Calculated properties

Compound & System & Method & Remark & Result \\
\hline
one sulfur atom on free-standing monolayer hexagonal BN with a 21.8° tilt boundary made of pentagons and heptagons, with B–B bonds & two-sided asymmetry of the relaxed defect, with one side defined as upper & HSE06-D3(BJ) on r2SCAN+rVV10 geometries & r2SCAN+rVV10 missed the one such barrier measured; bonds of the sheet break open; a lower site may be missing; the atom probably desorbs more easily than it passes; partly strain, at r2SCAN+rVV10's lattice constant & activation energy for crossing the sheet downward from its landing site 4.87 eV; activation energy for crossing the sheet upward from its landing site 4.05 eV \\
one S atom on freestanding graphene with a single-ring hole passivated by 6 F atoms, one on each rim atom & - & rev-vdW-DF2 on r2SCAN+rVV10 geometries & r2SCAN+rVV10 missed the one such barrier measured; the atom probably desorbs more easily than it passes; partly strain, at r2SCAN+rVV10's lattice constant & sheet-crossing barrier Eb referenced to the landing site 1.77 eV \\
one Hf atom on a free-standing octahedral (1T) TiS2 monolayer missing one S atom from its upper face & - & RPBE on r2SCAN+rVV10 geometries & not checked against measurements; the atom pulls one of the sheet's from its place; a trap on the path costs more to leave; from below, a trap on the path costs more to leave & top-to-bottom penetration barrier (Eb) from the as-landed adsorbed state 0.85 eV; bottom-to-top penetration barrier (Eb) from the as-landed adsorbed state 0.83 eV \\
one Re atom on substrate-free monolayer 1H-MoSe2 with an isolated O_Se point defect in the top Se sublayer & - & HSE06+rVV10 on r2SCAN+rVV10 geometries & not checked against measurements; a trap on the path costs more to leave; leaving the opening costs more & top-to-bottom penetration barrier (Eb) from the as-landed adsorbed state 0.26 eV; bottom-to-top penetration barrier (Eb) from the as-landed adsorbed state 1.91 eV \\
single Cs atom on freestanding GaS monolayer with one S vacancy in the top S layer & - & rev-vdW-DF2 on r2SCAN+rVV10 geometries & not checked against measurements & top-to-bottom penetration barrier (Eb) from the as-landed adsorbed state 4.71 eV; bottom-to-top penetration barrier (Eb) from the as-landed adsorbed state 4.73 eV \\
single Sc atom on freestanding monolayer 1H-WS2 with one W and its six coordinating S atoms removed & - & RPBE on r2SCAN+rVV10 geometries & not checked against measurements; the empty opening is metastable; assumes that the spin changes freely; leaving the opening costs more & out-of-plane migration barrier through the layer from the landing site 0.32 eV \\